Computed values

crystal  symmetry  system  method  remark  energy per atom referenced to the Pm-ordered phase with 42% unlike pairs [meV atom⁻¹]
ordered Mg0.375Zn0.625O  Pm  Pm ordering, 46% unlike pairs  BLYP  doubtful: it includes the strain energy of another functional's geometry  -0.468